Simulation summary

We ran HSE06 on ZrAgGa2 (P4/mmm) (at 6 GPa) and found that its V/N is 16.8 Å³/atom.